clean Si(001)-2x1, reaction AsH3(g) → AsH2* + H* (dissociative adsorption; AsH2 goes to the Si atom and H to the P atom) at the two atoms of one dimer (bare Si and bare P), surface supercell of 2.36 nm² by RPBE//r2SCAN+rVV10 (remark: not checked against measurements; the adsorbed state is at another site) => adsorption energy of the reactant before it reacts (negative values mean binding) -0.38 eV
otherwise clean silicon (001) surface with 2×1 periodicity and a single carbon atom immediately below the reaction site, reaction H* + H* → H2(g) (recombinative desorption) at the two atoms of one dimer (Si-H and Si-H), surface supercell of 2.36 nm² by r2SCAN+rVV10 => zero-point vibrational energy correction to the barrier height -0.10 eV, ZPE contribution to the reaction energy, taken to the separated products -0.17 eV
polar orthorhombic (Pca21) ZrO2 with Sn on 6.25% of the cation sites and uncompensated vacancies on 3.12% of the O sites, stress-free, one quasi-random Zr30Sn2O62 cell by r2SCAN+rVV10 (remark: not checked against measurements) => B$_{VRH}$ 185 GPa, arithmetic mean of the Voigt and Reuss shear moduli 97 GPa
a-InGaZnO (In:Ga:Zn = 4:2:3), O atom (bonded to 3 In and 1 Zn; 2.47 Å from the defect) at interstitial H (charge -1; as H on metal; nearest metals Ga at 1.8 Å, In at 1.8 Å, Zn at 2.5 Å, In at 2.8 Å and Ga at 2.8 Å) by LAK on r2SCAN geometries (remark: such values missed their lab check; a learned potential made the glass; usually not the lowest form at this charge) => nuclear quadrupole coupling constant C_Q of ¹⁷O 1.66 MHz
fluorite-type Al$_2$Pt (space group Fm-3m, cubic), single-crystalline, (110) top surface, in-plane current with I ⟂ [1-10], specularity parameter p = 0 at all surfaces by r2SCAN + a Boltzmann size-effect model (remark: not checked against measurements; its bulk resistivity comes from a calculation that missed its lab check) => 295 K resistivity of a square nanowire, 5 nm × 5 nm cross-section 23.5 micro-ohm cm, 295 K resistivity of a square nanowire, 10 nm × 10 nm cross-section 15.4 micro-ohm cm, 295 K resistivity of a square nanowire, 20 nm × 20 nm cross-section 11.1 micro-ohm cm
c-In$_2$O$_3$, aluminum-for-indium substitution (AlIn), charge +1, spin 1/2, on the In site with 6 O at a mean 2.19 Å, about C2 symmetry, nucleus: In with 6 O at 2.17 to 2.25 Å, 4.84 Å from the atom with the most spin, mean of 2 alike by r2SCAN on HSE06 geometries => ¹¹⁵In nuclear quadrupole coupling constant 151 MHz, site spin magnetisation (Voronoi-cell integration) 0.000 electrons
CHCHCHCHCHC* → CHCHCH* + CHCHC* on N/Ti-terminated TiN(100) by harmonic transition-state theory on optB88-vdW//rev-vdW-DF2 (remark: the same calculation in rev-vdW-DF2 missed its lab check on barriers; the saddle has no imaginary mode on a rigid slab) => log10 k$_{fwd}$ (s⁻¹) at 200 °C -7.0, log10 k$_{fwd}$ (s⁻¹) at 300 °C -3.6, log10 k$_{fwd}$ (s⁻¹) at 400 °C -1.2, base-10 logarithm of the per-site reverse rate constant in s⁻¹ at 300 °C and unit coverages 5.9
low quartz (SiO$_2$), complex of a carbon-for-silicon substitution and a phosphorus-for-silicon substitution (CSi–PSi), charge 0, spin 1/2, about C1 symmetry, nucleus: O with 2 Si at 1.60 Å, 2.89 Å from the atom with the most spin by r2SCAN on HSE06 geometries (remark: this charge is never the stable one; in a test radical the isotropic part was over 25% off the all-electron value) => a$_{iso}$(¹⁷O) -23.7 MHz, electron–nuclear dipolar coupling constant T for ¹⁷O (A∥ = A$_{iso}$ + 2T) -3.01 MHz
α-Al$_2$O$_3$, interstitial manganese (Mn$_{i}$), using elemental reference phases for the atomic chemical potentials by r2SCAN with HSE06 band edges (remark: a lower state may be missing; not checked against measurements) => energy of defect formation with the Fermi level at the gap centre 5.35 eV, ground-state defect charge for E$_F$ − E$_V$ = E$_g$/2 2 e
the reaction COH* → CO* + H* on Si-terminated TaSi2(10-12) by harmonic transition-state theory on optB88-vdW//rev-vdW-DF2 (remark: the same calculation in rev-vdW-DF2 missed its lab check on barriers) => log10 k$_{fwd}$ (s⁻¹) at 200 °C 9.2, log10 k$_{fwd}$ (s⁻¹) at 300 °C 9.8, log10 k$_{fwd}$ (s⁻¹) at 400 °C 10.2, base-10 logarithm of the per-site reverse rate constant in s⁻¹ at 300 °C and unit coverages 1.3
single Y atom on freestanding pristine monolayer 1T-SnS$_2$ by HSE06+rVV10 on r2SCAN+rVV10 geometries (remark: not checked against measurements; a lower path may be missing; a trap on the path costs more to leave) => out-of-plane migration barrier through the layer from the landing site 2.05 eV
hydroxylated MgO(111), with 13.1 bridging OH per nm², reaction O-H* + HfCl4 → O-HfCl3* + HCl (first ligand exchange), 0.91 nm² cell by r2SCAN+rVV10 => ZPE shift of the forward reaction barrier, from the adsorbed state -0.15 eV, zero-point correction to E$_{TS}$, with the separated reactants as the zero of energy -0.09 eV, ZPE correction to the adsorption energy of the unreacted adsorbed state 0.05 eV, zero-point vibrational energy (ZPVE) correction to the reaction energy between separated reactants and separated products -0.10 eV
gas-phase dissociative attachment (e + InCl(OH$_2$) → Cl + In(OH$_2$)⁻, anion made up of weakly associated fragments) by ωB97M-V//ωB97X-D3(BJ) (remark: not checked against measurements) => 0 K thermochemical limit for the reaction 4.19 eV
wurtzite Al$_{0.75}$Sc$_{0.25}$N co-doped with Mg (8.33% of cation sites) and Ti (8.33% of cation sites), cell and ions relaxed to zero stress, one Al$_{28}$Sc$_{12}$Ti$_4$Mg$_4$N$_{48}$ SQS cell, single ferroelectric domain by HSE06 (remark: not checked against measurements) => elastic constant C$_{11}$ 306 GPa, elastic constant C$_{12}$ 146 GPa, elastic constant C$_{13}$ 131 GPa, elastic constant C$_{33}$ 200 GPa, elastic constant C$_{44}$ 103 GPa
bare Ru(0001) slab, reaction Hf(NMe2)4 → C8H23HfN4* + H* (by C-H scission; Hf(NMe2)4 = tetrakis(dimethylamido)hafnium) at a full inhibitor layer of trimethylamine (bound by NMe3 → C3H8N* + ½ H2; 3.2 per nm²), less one molecule per cell,, supercell area 1.57 nm², p$_{gas}$ = 10 Pa by transition-state theory on r2SCAN+rVV10 (remark: not checked against measurements; with estimated vibrations) => Arrhenius activation energy referenced to the adsorbed state at 250 °C 0.56 eV, log10 of the frequency factor for reaction of the adsorbed molecule in s⁻¹ at 250 °C 8.6, log10 of the first-order rate constant for reaction of the adsorbed species, in s⁻¹, at 250 °C 3.3, log10 of the rate constant of the reverse reaction in s⁻¹ at 250 °C 5.2, decadic logarithm of the reaction probability per incident molecule at 250 °C -6.5
RuAl(110) (clean surface), Al atom (in C2H6Al; bonded to 2 C, and to 2 Ru of the surface) of reacted AlHMe2 (split into C2H6Al (on Ru) and H (on Ru)), 1.00 nm⁻² coverage by r2SCAN ΔSCF on r2SCAN+rVV10 geometries (remark: not checked against measurements; other products may be lower) => core-level Al 2p3/2 binding-energy shift (relative to Al bonded to H and 2 C in gaseous AlHMe2, after adding the adsorbate-free surface's work function) -2.42 eV, initial-state part of the Al 2p3/2 shift (relative to Al bonded to H and 2 C in gaseous AlHMe2, after adding the adsorbate-free surface's work function) 0.84 eV, final-state (screening) part of the Al 2p3/2 shift (relative to Al bonded to H and 2 C in gaseous AlHMe2, after adding the adsorbate-free surface's work function) -3.26 eV
HfSi$_2$ (space group Cmcm, orthorhombic), random substitution of silicon by hafnium, concentration 9% on the silicon sublattice, 5.9 per 100 sites overall by PBEsol (remark: many defects may have changed form on relaxing; a cell changed shape, which a film might not allow) => density 8.79 g/cc, relative volume difference from the pristine crystal with the same number of sites (uncertain by 0.5 percentage points or more) 3.6 %
isolated neutral Nb–Mo atom pair, lowest state found, referenced to the free atoms by scalar-relativistic Hartree-Fock (remark: not checked against measurements) => pair potential V(r) at r = 1.3 Å 41.45 eV, pair potential V(r) at r = 1.4 Å 25.17 eV, pair potential V(r) at r = 1.5 Å 15.51 eV, pair potential V(r) at r = 1.6 Å 9.926 eV, pair potential V(r) at r = 1.8 Å 4.528 eV, pair potential V(r) at r = 2 Å 2.408 eV
NiAl (CsCl prototype), Σ3 (111)[1-10] symmetric tilt grain boundary, Ru on Al site, substitutional at an Al site 0.8 Å from the GB plane, one solute per 0.57 nm² by r2SCAN (remark: not checked against measurements) => segregation energy relative to a substitutional site in bulk NiAl (negative = favorable segregation) -0.49 eV
dimer-reconstructed clean (100) surface of silicon, p(2×2) with buckled dimers, etch step (*Si)2(*SiCl)SiCl → the surface without it + SiCl2(g) (SiCl2 leaving, with its neighbour's Cl; once the site has reacted with 1 Cl2), cell area 1.18 nm² by r2SCAN+rVV10 (remark: for the first to leave a perfect terrace) => ΔE$_{ZPE}$ for the reaction to the separated products -0.13 eV
breakdown of SiF$_2$CH$_3$ already adsorbed on iridium (111) into CH$_3$* and SiF$_2$* by rev-vdW-DF2 => C-Si separation at the saddle point for the dissociating bond 2.01 Å, ν$_{imag}$ of the transition state (magnitude, slab frozen) 121 cm^-1, q$_{Bader}$(ads) at the TS 0.47 e, zero-point energy correction to the forward activation energy -0.04 eV
gas-phase dissociative ionization e⁻ + GeMe3 → GeMe2 + CH3⁺ + 2 e⁻ by ωB97M-V//ωB97X-D3(BJ) (remark: not checked against measurements; a structure keeps a stray imaginary mode) => 0 K thermochemical limit for the reaction 11.74 eV
tetragonal (P42/nmc) phase of ZrO$_2$ doped with Er on 12.5% of cation sites, with 3.12% of the O sites vacant for charge compensation, cell and ions relaxed to zero stress, single Zr$_{28}$Er$_4$O$_{62}$ SQS cell by HSE06 on r2SCAN+rVV10 geometries (remark: not checked against measurements; 4f levels left out) => theoretical bandgap energy (counting any defect levels) 5.55 eV
ZrHfO$_4$ (space group Pc, monoclinic), interstitial oxygen (O$_{i}$), polar orthorhombic phase, Hf and Zr in alternate (001) planes, charge -1, spin 1/2, about C1 symmetry, nucleus: O with 1 O at 2.00 Å, 2 Hf at 2.07 to 2.44 Å and 2 Zr at 2.11 to 2.87 Å, part of the defect and with the most spin by HSE06 (remark: this charge is never the stable one) => integrated p spin density inside the atomic PAW sphere 0.473 electrons